First-principles data

Compound	Space group	System	Method	Largest lasting moment of a d shell in the paramagnet [μB]	Largest instantaneous moment of a d shell [μB]	Mass enhancement of the quasiparticles
CoNi2Zn	R-3m	(11-20) surface, 3.8 Å film	PBEsol+DMFT	1.533	1.841	3.678
Zr2Ru3NiSi2Ge	Amm2	-	PBEsol+DMFT	0.131	1.471	1.154